DFT results

Crystal & Symmetry & Method & Result \\
\hline
lead pyrotantalate & P2/c, no. 13 & r2SCAN & theoretical density 9.31 g/cm^3; E$_{compound}$ − E$_{competing}$ phases 56 meV/atom; cohesive energy per atom 6.24 eV atom⁻¹ \\
Mo$_{3}$Ni$_{3}$C & Fd$\bar{3}$m, no. 227 & r2SCAN & theoretical density 9.53 g/cm^3; E$_{compound}$ − E$_{competing}$ phases 45 meV/atom; cohesive energy per atom 5.54 eV atom⁻¹; DOS at E$_{F}$ 1.10 per eV per atom \\
ordered Sr$_{0.25}$Ca$_{0.75}$O & Pm$\bar{3}$m, no. 221 & r2SCAN & theoretical density 3.83 g/cm^3; E$_{compound}$ − E$_{competing}$ phases 45 meV/atom; cohesive energy per atom 5.54 eV atom⁻¹ \\
Ba$_{6}$Mg$_{2}$CrTaMo$_{2}$O$_{18}$ & Immm, no. 71 & r²SCAN+U & theoretical density 6.63 g/cm^3; E$_{compound}$ − E$_{competing}$ phases 9 meV/atom \\